Relaxed structures from a DFT study of these cases:
- Pt on Si's site with added H near the interface of SiO2 on Si(001)
- Pt on Si's site near the interface of SiO2 on Si(001)

They can include metastable forms and reference structures, such as a clean host or a free molecule. Learned potentials proposed many of the starting structures, and made any amorphous part.

A periodic cell (H6O86PtSi165, charge -2), relaxed in r2SCAN:
258
Lattice="12.1738 0 0 0 12.1738 0 -0.3008 0.1299 29.8115" pbc="T T T"
O 5.982 6.068 0.097
Si 9.364 11.248 0.11
O 3.822 1.39 0.196
Si 2.47 8.948 0.407
Si 2.272 0.923 0.537
O 10.43 10.095 0.476
Si 4.495 5.551 0.645
Si 11.736 7.678 0.635
Si 7.122 10.563 0.63
Si 5.298 1.921 0.698
Si 11.919 3.911 0.73
Si 7.468 6.614 0.679
Si 9.572 3.288 0.895
O 9.879 0.318 0.991
Si 2.329 10.982 1.677
Si 3.527 7.339 1.827
Si 6.121 0.079 1.922
Si 1.13 2.434 1.943
Si 7.212 8.587 1.936
Si 10.916 9.433 1.925
Si 8.423 4.965 2.039
Si 12.111 5.869 1.983
Si 4.833 3.734 2.072
Si 9.671 1.395 2.214
Si 4.178 11.562 3.143
Si 5.333 8.008 3.247
Si 0.523 10.415 3.166
Si 2.929 3.141 3.317
Si 1.773 6.641 3.264
Si 9.05 9.093 3.333
Si 7.815 0.689 3.43
Si 11.596 1.777 3.439
Si 6.654 4.281 3.415
Si 10.258 5.554 3.391
Si 1.132 8.549 4.549
Si 3.554 1.22 4.563
Si 6.001 6.175 4.649
Si 4.752 9.808 4.627
Si 10.893 3.67 4.687
Si 2.373 4.916 4.727
Si 8.448 10.963 4.67
Si -0.042 12.108 4.722
Si 7.216 2.477 4.791
Si 9.66 7.344 4.765
Si 1.786 0.609 6.016
Si 5.34 1.833 6.023
Si 4.209 5.525 6.048
Si 11.529 7.972 6.029
Si 2.937 9.156 5.98
Si 6.592 10.377 6.007
Si 10.267 11.558 6.05
Si 9.085 3.062 6.072
Si 0.528 4.303 6.051
Si 7.809 6.735 6.066
Si 9.681 1.227 7.412
Si 1.148 2.449 7.372
Si 4.783 3.668 7.39
Si 8.455 4.89 7.402
Si -0.066 6.134 7.399
Si 3.572 7.351 7.387
Si 7.195 8.569 7.401
Si 10.883 9.763 7.425
Si 2.364 10.972 7.384
Si 5.987 12.197 7.39
Si 7.827 0.639 8.747
Si 2.957 3.066 8.748
Si 6.631 4.256 8.74
Si 11.503 1.867 8.762
Si 10.276 5.523 8.758
Si 1.759 6.722 8.757
Si 5.394 7.936 8.776
Si 9.027 9.157 8.758
Si 0.538 10.408 8.762
Si 4.176 11.566 8.762
Si -0.064 0.064 10.139
Si 3.558 1.234 10.114
Si 7.246 2.461 10.132
Si 10.932 3.71 10.133
Si 2.384 4.885 10.116
Si 6.024 6.07 10.102
Si 9.61 7.323 10.111
Si 1.12 8.56 10.085
Si 4.762 9.751 10.138
Si 8.429 10.995 10.114
Si 11.441 7.955 11.409
Si 1.75 0.658 11.535
Si 5.396 1.838 11.461
Si 9.085 3.122 11.479
Si 0.582 4.356 11.521
Si 4.224 5.46 11.474
Si 7.818 6.676 11.51
Si 2.94 9.062 11.474
Si 6.598 10.374 11.473
Si 10.255 11.638 11.467
Si 9.696 1.315 12.836
Si 0.095 6.287 12.803
Si 3.425 7.17 12.828
Si 7.132 8.517 12.809
Si 10.815 9.773 12.765
Si 2.293 10.901 12.796
Si 5.982 12.203 12.834
Si 1.219 2.531 12.929
Si 4.819 3.629 12.865
Si 8.513 4.894 12.94
Si 5.273 7.894 14.147
Si 8.964 9.184 14.109
Si 4.125 11.497 14.133
Si 7.827 0.746 14.152
Si 11.514 1.931 14.235
Si 10.466 5.617 14.179
Si 0.454 10.278 14.154
Si 6.615 4.225 14.274
Pt 1.767 6.671 14.341
Si 3.082 3.046 14.365
Si 8.344 11.052 15.416
Si -0.124 12.15 15.43
Si 5.98 6.139 15.503
Si 9.754 7.455 15.474
Si 4.713 9.709 15.548
Si 3.582 1.063 15.608
Si 10.996 3.786 15.621
Si 0.931 8.456 15.604
Si 7.182 2.393 15.748
Si 2.644 4.953 15.692
Si 7.957 6.599 16.627
Si 6.403 10.885 16.745
Si 10.224 11.479 16.737
Si 1.769 0.072 16.813
Si 2.736 9.301 16.817
Si 8.951 3.582 16.856
Si 5.537 1.024 16.97
Si 0.773 4.361 16.951
Si 11.224 8.583 16.986
O 8.334 5.08 17.129
Si 4.429 5.483 17.138
O 10.614 10.038 17.424
O 2.322 10.802 17.358
O 0.385 5.782 17.658
H 9.931 0.278 17.828
O 7.797 7.594 17.922
H 5.091 4.41 17.952
O 1.27 0.766 18.209
O 3.051 8.379 18.167
O 6.884 10.152 18.159
O 1.018 3.371 18.256
O 9.288 3.125 18.407
O 11.317 7.88 18.471
Si 4.154 7.289 18.66
Si 7.012 8.675 18.811
Si 11.702 6.374 18.868
Si 1.587 2.096 19.048
O 5.514 8.115 19.042
O 10.353 5.518 19.072
Si 4.615 1.342 19.173
O 3.201 2.178 19.255
Si 9.682 4.155 19.595
O 4.354 12.021 19.814
O 5.626 2.134 20.182
O 0.432 6.345 20.199
O 3.706 6.724 20.161
O 7.842 8.821 20.199
O 8.387 4.585 20.446
O 0.8 1.959 20.472
O 10.764 3.418 20.517
H 2.146 10.999 20.571
O 6.069 5.722 20.808
Si 3.473 11.391 21.036
O 8.004 1.481 21.083
H 2.416 7.959 21.12
O 8.718 11.152 21.128
O 10.595 0.873 21.153
Si 11.549 2.197 21.184
Si 4.702 6.362 21.394
Si 6.545 2.029 21.499
Si 7.262 4.909 21.525
Si 8.126 9.699 21.518
Si 9.111 0.447 21.645
Si 0.556 6.934 21.68
O 4.211 10.103 21.691
O 1.75 8.013 21.816
O 6.705 3.511 22.137
O 11.341 7.647 22.086
O 3.337 0.345 22.202
O 5.073 7.696 22.224
O 4.01 5.245 22.341
O 6.733 9.821 22.323
O 9.204 9.039 22.511
O 5.859 1.066 22.625
Si 5.244 9.26 22.585
O 11.785 2.643 22.73
O 0.78 5.656 22.655
O 7.781 5.826 22.763
Si 4.335 1.127 23.194
O 3.898 2.678 23.181
O 9.986 4.58 23.212
Si 10.391 8.24 23.227
O 9.02 0.531 23.267
Si 3.883 4.227 23.587
Si 11.008 3.506 23.853
Si 8.957 5.65 23.857
O 9.727 7.045 24.112
Si 1.081 5.292 24.187
O 11.279 9.157 24.237
O 4.99 9.435 24.191
O 2.466 4.494 24.308
O 11.293 0.232 24.462
Si 9.843 0.933 24.585
O 4.248 0.442 24.672
O 5.049 4.502 24.689
O 10.094 2.52 24.751
O -0.083 4.307 24.753
O 1.137 6.656 25.038
O 1.695 11.988 24.959
O 4.808 7.05 25.128
O 8.389 5.109 25.264
Si 5.437 8.505 25.442
O 7.064 8.488 25.602
Si 0.219 12.158 25.605
Si 3.089 12.271 25.748
Si 11.178 9.38 25.844
O 9.061 0.441 25.89
Si 4.948 5.619 25.857
O 9.587 9.428 26.114
O -0.244 10.754 26.308
Si 1.12 7.373 26.481
O 2.264 8.519 26.495
O 0.318 1.322 26.557
O 11.868 8.137 26.642
Si 8.068 9.261 26.623
O 2.914 1.393 26.717
Si 7.752 5.075 26.74
O 6.283 5.747 26.749
O 3.312 11.002 26.721
O 3.678 5.262 26.77
O 7.448 10.75 26.808
O 4.822 8.971 26.872
O 7.458 3.553 27.18
Si 8.276 12.091 27.178
Si 3.327 9.476 27.251
Si 1.564 1.927 27.45
O 1.759 3.548 27.606
O 1.386 6.208 27.597
O 7.273 1.036 27.751
Si 2.481 5.007 27.815
O 8.735 5.878 27.753
O 8.158 8.467 28.025
Si 7.289 2.517 28.402
O 9.323 11.717 28.351
Si 8.738 7.15 28.796
O 3.023 9.379 28.838
O 1.28 1.206 28.872
H -0.162 4.281 29.129
O 5.895 2.612 29.235
H 6.041 10.477 29.193
O 8.569 2.8 29.34
O 3.165 5.149 29.277
O 10.271 7.428 29.315
O 0.674 8.456 29.806

A periodic cell (H6O86PtSi165, charge -1, net moment 1 μB), relaxed in r2SCAN:
258
Lattice="12.1738 0 0 0 12.1738 0 -0.3008 0.1299 29.8115" pbc="T T T"
O 0.983 8.32 -0.001
O 5.99 6.061 0.103
Si 9.374 11.242 0.108
O 3.831 1.38 0.206
Si 2.479 8.943 0.407
Si 2.28 0.916 0.539
O 10.436 10.086 0.477
Si 4.501 5.544 0.643
Si 11.743 7.671 0.633
Si 7.13 10.556 0.63
Si 5.308 1.913 0.701
Si 11.927 3.902 0.733
Si 7.477 6.608 0.678
Si 9.579 3.279 0.894
O 9.888 0.306 0.997
Si 2.339 10.974 1.682
Si 3.535 7.332 1.828
Si 6.131 0.07 1.925
Si 1.137 2.425 1.947
Si 7.22 8.58 1.937
Si 10.924 9.425 1.924
Si 8.431 4.957 2.038
Si 12.119 5.862 1.983
Si 4.839 3.727 2.073
Si 9.679 1.387 2.215
Si 4.189 11.551 3.148
Si 5.342 8 3.248
Si 0.531 10.405 3.166
Si 2.937 3.131 3.319
Si 1.781 6.631 3.264
Si 9.057 9.085 3.334
Si 7.823 0.679 3.433
Si 11.602 1.768 3.442
Si 6.661 4.273 3.416
Si 10.266 5.546 3.389
Si 1.14 8.539 4.548
Si 3.562 1.209 4.565
Si 6.009 6.168 4.649
Si 4.765 9.796 4.633
Si 10.899 3.663 4.687
Si 2.38 4.907 4.727
Si 8.457 10.955 4.673
Si -0.035 12.098 4.723
Si 7.223 2.469 4.792
Si 9.668 7.335 4.764
Si 1.793 0.596 6.017
Si 5.349 1.82 6.025
Si 4.217 5.515 6.047
Si 11.536 7.962 6.027
Si 2.945 9.145 5.98
Si 6.607 10.364 6.015
Si 9.093 3.054 6.073
Si 0.535 4.293 6.051
Si 7.818 6.726 6.066
Si 10.276 11.548 6.052
Si 9.687 1.218 7.41
Si 1.153 2.437 7.368
Si 4.792 3.658 7.387
Si 8.463 4.884 7.402
Si -0.059 6.124 7.397
Si 3.581 7.34 7.385
Si 7.214 8.556 7.411
Si 10.891 9.749 7.425
Si 2.37 10.957 7.386
Si 5.997 12.184 7.393
Si 7.837 0.629 8.748
Si 2.965 3.05 8.739
Si 6.639 4.245 8.738
Si 11.51 1.852 8.76
Si 10.285 5.515 8.76
Si 1.766 6.711 8.754
Si 5.403 7.927 8.774
Si 9.048 9.142 8.776
Si 0.543 10.391 8.763
Si 4.18 11.554 8.762
Si -0.064 0.046 10.135
Si 3.563 1.223 10.11
Si 7.254 2.452 10.13
Si 10.927 3.696 10.126
Si 2.391 4.87 10.104
Si 6.041 6.065 10.096
Si 9.639 7.304 10.137
Si 1.131 8.543 10.09
Si 4.775 9.741 10.137
Si 8.439 10.986 10.118
Si 1.752 0.635 11.521
Si 5.403 1.827 11.453
Si 9.088 3.112 11.485
Si 0.593 4.306 11.504
Si 4.239 5.438 11.453
Si 7.827 6.67 11.519
Si 11.482 7.931 11.45
Si 2.945 9.068 11.474
Si 6.605 10.373 11.474
Si 10.263 11.622 11.473
Si 9.696 1.302 12.839
Si 0.091 6.19 12.825
Si 3.478 7.166 12.8
Si 7.142 8.519 12.808
Si 10.82 9.756 12.78
Si 2.303 10.9 12.803
Si 5.984 12.202 12.834
Si 1.208 2.491 12.916
Si 4.832 3.623 12.851
Si 8.508 4.884 12.945
Si 8.965 9.181 14.124
Si 4.12 11.53 14.14
Si 7.823 0.746 14.152
Si 11.507 1.918 14.242
Si 10.45 5.589 14.212
Si 5.287 7.919 14.157
Si 0.458 10.294 14.154
Si 3.066 3.063 14.319
Si 6.608 4.225 14.282
Pt 1.755 6.85 14.313
Si 8.338 11.057 15.419
Si -0.133 12.145 15.447
Si 5.975 6.152 15.499
Si 9.744 7.445 15.488
Si 3.575 1.107 15.615
Si 10.96 3.756 15.644
Si 2.536 5.007 15.568
Si 4.705 9.737 15.553
Si 0.906 8.54 15.699
Si 7.165 2.387 15.751
Si 7.945 6.593 16.645
Si 1.762 0.121 16.816
Si 6.4 10.895 16.752
Si 10.203 11.49 16.752
Si 8.916 3.565 16.877
Si 0.726 4.402 16.93
Si 2.751 9.369 16.863
Si 5.528 1.032 16.981
Si 11.167 8.591 17.032
O 8.301 5.067 17.133
Si 4.322 5.568 17.051
O 2.36 10.877 17.387
O 10.558 10.046 17.454
O 0.359 5.828 17.63
H 9.918 0.305 17.828
H 4.835 4.38 17.805
O 7.809 7.602 17.926
O 1.234 0.833 18.188
O 1.102 3.435 18.211
O 3.048 8.445 18.209
O 6.876 10.153 18.159
O 9.249 3.112 18.424
O 11.279 7.888 18.507
Si 4.132 7.317 18.666
Si 7.013 8.679 18.816
Si 11.677 6.374 18.873
Si 1.596 2.145 19.038
O 10.339 5.497 19.029
O 5.518 8.101 19.017
Si 4.619 1.342 19.189
O 3.208 2.183 19.253
Si 9.658 4.155 19.599
O 4.354 12.022 19.818
O 5.637 2.136 20.181
O 0.409 6.319 20.196
O 3.7 6.723 20.15
O 7.837 8.828 20.202
O 0.795 2.022 20.449
O 8.375 4.612 20.444
O 10.749 3.432 20.515
H 2.143 11.012 20.573
O 6.056 5.721 20.805
Si 3.47 11.395 21.045
O 10.604 0.884 21.14
O 8.013 1.49 21.085
H 2.397 7.964 21.099
O 8.721 11.159 21.12
Si 11.544 2.217 21.182
Si 4.693 6.364 21.396
Si 6.553 2.031 21.506
Si 7.251 4.919 21.532
Si 8.126 9.71 21.522
Si 9.121 0.452 21.642
Si 0.54 6.93 21.676
O 4.206 10.104 21.692
O 1.721 8.026 21.783
O 6.706 3.515 22.137
O 11.322 7.635 22.077
O 3.341 0.353 22.205
O 5.066 7.703 22.213
O 3.996 5.25 22.34
O 6.729 9.83 22.319
O 9.203 9.047 22.512
O 5.864 1.065 22.624
Si 5.242 9.264 22.588
O 11.782 2.657 22.725
O 0.786 5.662 22.654
O 7.769 5.835 22.767
Si 4.34 1.131 23.199
O 3.906 2.682 23.174
O 9.975 4.584 23.209
Si 10.386 8.239 23.227
O 9.034 0.53 23.262
Si 3.879 4.229 23.587
Si 11.001 3.514 23.854
Si 8.948 5.654 23.86
O 9.718 7.049 24.113
Si 1.081 5.295 24.188
O 11.285 9.149 24.231
O 4.994 9.434 24.193
O 2.459 4.485 24.306
O 11.305 0.239 24.46
Si 9.852 0.933 24.585
O 4.254 0.446 24.675
O 10.094 2.522 24.748
O 5.047 4.507 24.685
O -0.092 4.319 24.751
O 1.149 6.658 25.039
O 1.704 11.989 24.961
O 4.811 7.05 25.128
O 8.383 5.107 25.264
Si 5.442 8.504 25.445
O 7.069 8.485 25.603
Si 0.228 12.158 25.605
Si 11.184 9.377 25.84
Si 3.096 12.272 25.753
O 9.069 0.436 25.887
Si 4.949 5.619 25.858
O 9.593 9.425 26.108
O -0.238 10.752 26.302
Si 1.126 7.372 26.484
O 2.269 8.519 26.502
O 0.324 1.318 26.562
O 11.872 8.135 26.64
Si 8.075 9.258 26.622
O 2.921 1.393 26.722
Si 7.75 5.072 26.742
O 3.319 11.002 26.725
O 3.677 5.259 26.768
O 6.281 5.743 26.753
O 7.456 10.746 26.811
O 4.828 8.971 26.875
O 7.461 3.549 27.184
Si 8.285 12.087 27.177
Si 3.333 9.476 27.254
Si 1.57 1.925 27.454
O 1.761 3.546 27.613
O 1.389 6.207 27.6
O 7.281 1.031 27.752
Si 2.483 5.005 27.816
O 8.737 5.873 27.753
O 8.169 8.465 28.025
Si 7.297 2.51 28.403
O 9.332 11.714 28.351
Si 8.746 7.146 28.793
O 3.032 9.379 28.843
O 1.288 1.202 28.878
H -0.15 4.271 29.134
O 5.905 2.603 29.242
H 6.044 10.469 29.197
O 8.577 2.792 29.342
O 3.171 5.147 29.277
O 10.278 7.418 29.317

A periodic cell (H6O86PtSi165), relaxed in r2SCAN:
258
Lattice="12.1738 0 0 0 12.1738 0 -0.3008 0.1299 29.8115" pbc="T T T"
O 0.961 8.34 0.008
O 5.969 6.086 0.107
Si 9.354 11.265 0.115
O 3.804 1.405 0.215
Si 2.457 8.962 0.408
Si 2.254 0.938 0.542
O 10.411 10.102 0.483
Si 4.481 5.565 0.642
Si 11.722 7.691 0.639
Si 7.11 10.581 0.632
Si 5.285 1.938 0.698
Si 11.901 3.926 0.734
Si 7.458 6.63 0.677
Si 9.554 3.298 0.897
O 9.873 0.319 1.018
Si 2.316 10.998 1.683
Si 3.513 7.353 1.828
Si 6.108 0.096 1.926
Si 7.201 8.604 1.937
Si 10.901 9.447 1.929
Si 1.108 2.451 1.951
Si 8.408 4.979 2.042
Si 12.095 5.883 1.991
Si 4.818 3.751 2.074
Si 9.655 1.41 2.223
Si 4.165 11.579 3.147
Si 5.321 8.025 3.244
Si 0.508 10.435 3.168
Si 2.912 3.159 3.316
Si 1.759 6.658 3.264
Si 9.034 9.113 3.34
Si 7.796 0.706 3.439
Si 6.637 4.299 3.418
Si 10.24 5.572 3.395
Si 11.574 1.803 3.454
Si 1.117 8.567 4.547
Si 3.537 1.241 4.564
Si 5.986 6.195 4.648
Si 4.74 9.822 4.627
Si 10.866 3.697 4.704
Si 2.357 4.935 4.727
Si 8.433 10.983 4.681
Si 12.117 12.13 4.726
Si 7.196 2.496 4.797
Si 9.643 7.361 4.769
Si 1.771 0.633 6.019
Si 5.319 1.853 6.028
Si 4.193 5.548 6.044
Si 11.514 7.992 6.026
Si 2.922 9.176 5.977
Si 6.575 10.389 6.013
Si 9.052 3.091 6.092
Si 0.513 4.326 6.053
Si 7.79 6.752 6.07
Si 10.254 11.586 6.057
Si 5.969 0.038 7.386
Si 9.666 1.258 7.42
Si 1.136 2.476 7.375
Si 4.766 3.697 7.388
Si 8.415 4.921 7.431
Si 12.092 6.155 7.398
Si 3.555 7.371 7.383
Si 7.177 8.579 7.41
Si 10.868 9.78 7.421
Si 2.349 10.99 7.38
Si 7.807 0.658 8.737
Si 2.949 3.096 8.748
Si 11.497 1.898 8.768
Si 6.58 4.29 8.777
Si 10.263 5.542 8.76
Si 1.743 6.747 8.756
Si 5.368 7.95 8.785
Si 9.014 9.174 8.756
Si 0.522 10.428 8.754
Si 4.156 11.587 8.759
Si -0.079 0.083 10.128
Si 3.56 1.267 10.101
Si 7.229 2.476 10.123
Si 10.913 3.741 10.148
Si 2.365 4.917 10.121
Si 9.59 7.335 10.109
Si 1.104 8.58 10.081
Si 4.758 9.773 10.134
Si 8.411 11.014 10.1
Si 5.96 6.107 10.164
Si 11.419 7.996 11.406
Si 10.232 11.666 11.445
Si 1.745 0.703 11.494
Si 5.397 1.849 11.46
Si 9.065 3.123 11.471
Si 0.591 4.363 11.54
Si 7.803 6.688 11.518
Si 2.913 9.129 11.469
Si 6.589 10.395 11.47
Si 4.136 5.475 11.57
Si 10.786 9.81 12.745
Si 9.678 1.321 12.828
Si 0.001 6.302 12.807
Si 7.139 8.539 12.797
Si 2.317 10.982 12.762
Si 5.998 12.222 12.84
Si 1.215 2.528 12.925
Si 4.816 3.617 12.89
Si 8.476 4.882 12.921
Si 3.438 7.326 12.908
Si 8.958 9.201 14.11
Si 0.47 10.342 14.062
Si 4.152 11.499 14.126
Si 7.84 0.742 14.175
Si 11.507 1.927 14.205
Si 10.41 5.556 14.184
Si 5.331 7.923 14.203
Si 6.615 4.217 14.295
Pt 1.774 6.471 14.317
Si 3.093 2.937 14.359
Si 1.063 8.444 15.336
Si 9.694 7.407 15.415
Si 8.375 11.054 15.45
Si -0.097 12.176 15.416
Si 5.987 6.124 15.524
Si 10.973 3.745 15.624
Si 4.792 9.749 15.557
Si 3.611 0.999 15.655
Si 2.697 4.793 15.737
Si 7.181 2.385 15.769
Si 7.952 6.588 16.669
Si 2.818 9.217 16.724
Si 10.309 11.405 16.716
Si 11.296 8.416 16.8
Si 6.452 10.913 16.798
Si 1.777 12.171 16.822
Si 8.941 3.564 16.888
Si 0.763 4.249 16.937
Si 5.559 1.029 17.017
O 8.335 5.069 17.145
Si 4.466 5.421 17.16
O 10.846 9.929 17.187
O 2.191 10.639 17.237
O 0.506 5.679 17.67
H 5.136 4.322 17.919
O 7.835 7.605 17.94
H 10.064 12.237 17.925
O 3.05 8.263 18.049
O 0.972 3.19 18.17
O 6.912 10.153 18.192
O 1.341 0.612 18.268
O 11.444 7.8 18.303
O 9.294 3.111 18.424
Si 4.167 7.236 18.656
Si 11.781 6.322 18.837
Si 7.019 8.668 18.836
O 10.417 5.484 19.009
O 5.51 8.106 18.965
Si 1.586 1.995 19.057
Si 4.611 1.333 19.209
O 3.194 2.168 19.239
Si 9.715 4.156 19.601
O 4.333 12.003 19.805
O 5.612 2.131 20.207
O 0.459 6.375 20.188
O 3.723 6.723 20.158
O 7.815 8.8 20.234
O 8.428 4.635 20.432
O 0.795 1.911 20.469
O 10.801 3.416 20.507
H 2.137 11.001 20.596
O 6.088 5.73 20.794
O 10.583 0.868 21.143
O 7.996 1.464 21.07
H 2.435 7.977 21.149
O 8.717 11.137 21.128
Si 3.468 11.383 21.057
Si 11.548 2.178 21.195
Si 4.723 6.358 21.402
Si 6.554 2.032 21.516
Si 7.291 4.928 21.517
Si 8.117 9.695 21.549
Si 9.103 0.435 21.65
Si 0.557 6.957 21.685
O 4.208 10.09 21.687
O 1.751 8.034 21.825
O 6.742 3.524 22.115
O 11.337 7.673 22.061
O 3.36 0.352 22.203
O 5.086 7.699 22.217
O 4.026 5.239 22.332
O 6.723 9.837 22.343
O 9.193 9.029 22.533
O 5.871 1.083 22.65
O 0.768 5.673 22.649
Si 5.239 9.261 22.604
O 11.786 2.632 22.731
O 7.796 5.843 22.757
Si 4.342 1.137 23.213
O 3.899 2.685 23.177
O 9.978 4.565 23.203
Si 10.4 8.24 23.232
O 9.014 0.531 23.266
Si 3.883 4.232 23.59
Si 11.006 3.5 23.855
Si 8.967 5.648 23.859
O 9.759 7.03 24.109
Si 1.073 5.303 24.183
O 11.286 9.157 24.237
O 4.972 9.432 24.201
O 2.461 4.51 24.293
O 11.284 0.227 24.466
Si 9.835 0.93 24.591
O 4.242 0.452 24.685
O -0.086 4.311 24.743
O 5.046 4.506 24.691
O 10.092 2.517 24.751
O 1.129 6.665 25.037
O 1.689 11.996 24.964
O 4.799 7.051 25.135
O 8.387 5.116 25.263
Si 5.426 8.506 25.456
O 7.054 8.495 25.606
Si 0.213 12.16 25.61
Si 11.173 9.384 25.846
Si 3.08 12.279 25.759
O 9.045 0.447 25.892
Si 4.943 5.62 25.864
O 9.579 9.433 26.103
O -0.249 10.756 26.314
Si 1.11 7.379 26.483
O 2.252 8.527 26.502
O 0.306 1.324 26.562
O 11.856 8.138 26.647
Si 8.062 9.269 26.622
O 2.902 1.399 26.73
Si 7.748 5.079 26.74
O 3.306 11.008 26.728
O 3.672 5.255 26.773
O 6.279 5.749 26.753
O 7.442 10.755 26.82
O 4.81 8.972 26.885
O 7.457 3.556 27.181
Si 8.264 12.1 27.184
Si 3.315 9.483 27.256
Si 1.55 1.934 27.454
O 1.743 3.555 27.615
O 1.379 6.214 27.597
O 7.256 1.041 27.76
Si 2.47 5.011 27.815
O 8.729 5.881 27.758
O 8.158 8.476 28.026
Si 7.275 2.524 28.402
O 9.313 11.74 28.361
Si 8.731 7.157 28.792
O 3.01 9.391 28.846
O 1.262 1.22 28.883
H -0.172 4.299 29.138
O 5.88 2.626 29.239
H 6.021 10.493 29.202
O 3.153 5.16 29.281
O 10.26 7.433 29.326
O 8.548 2.804 29.352
